Computed values

YNi2Zn4, (100) film, about 10 Å thick (on the ordered crystal's own axes), with Hg for the outermost Zn by HISS => theoretical E_g 0.0 eV
L21 TaCo2Al, ruthenium incorporated on the cobalt sublattice, 1/16 substitution by DFT (LDA) (remark: doubtful: it includes the strain energy of another functional's geometry) => ΔE_sub -0.1 eV
monoclinic Sb2Te5 (C2/m), freestanding sheet, 2 ML by rVV10 => EA 4.5 eV
AuCrTe2 (R-3m), (11-20) surface, 9.9 Å film by DFT-r2SCAN => theoretical E_g 0.0 eV
monoclinic Al4Ni (C2/m) by DFT-PBEsol => DOS near E_F (about ±0.4 eV) 0.363 states/eV per atom
monoclinic CsNaPtAs2 (C2/c), neutral arsenic monovacancy, supercell size: 30 atoms by DD-r²SCANH => theoretical max. energy gap near E_F 0.456 eV, theoretical occupied-unoccupied gap 0.456 eV, total spin magnetic moment of the cell 1 Bohr magnetons, maximum spin magnetic moment on a single atom 0.171 Bohr magnetons
hexagonal Hf3Pd2Al3 (P-62m) by DFT-PBEsol => average volume per atom 18 Å^3/atom
tetragonal ZrNi2Cu (I4/mmm) by MACE-MPA-0 (machine-learned potential) (remark: without LO-TO splitting) => maximum zone-center phonon frequency (no LO-TO splitting) 212 cm⁻¹
LiSr3IrO6 (R-3c), Co substituting for Ir, 1 in 4 by DFT-r2SCAN => total spin magnetic moment of the cell 8 Bohr magnetons
triclinic As7P (P1) by r²SCAN+D3(BJ) => Voigt–Reuss–Hill shear modulus 18.82 GPa, Young's modulus (Voigt–Reuss–Hill average) 47.30 GPa, ΔH_mix from the Cmce end members P and As 13.44 meV per atom, VRH Poisson's ratio 0.256
NaSe (P63/mmc), (11-20) surface, 9.3 Å film by DFT-PBEsol => EA 3.2 eV
tetragonal Ca2Pd3Sb4 (I4/mmm), neutral native palladium interstitial, supercell size: 36 atoms, reference: pure elements by DFT-PBEsol => E_f 0.2 eV